First-principles data

We ran PBEsol on Cu₄VO₄ (I4̄) and found that its theoretical density is 6.191 g/cc, its avg. NN distance rNN is 1.875 Å, its a is 7.028 Å, its lattice constant c is 4.009 Å and its mean distance between the copper site and the 3 closest atoms is 2.058 Å.
When Cs₂NaGaF₆ (Fm3̄m) is calculated with PBEsol, the theoretical density is 4.843 g/cc, the avg. NN distance rNN is 2.203 Å, the a is 8.653 Å and the mean distance between the gallium site and the 6 closest atoms is 1.927 Å.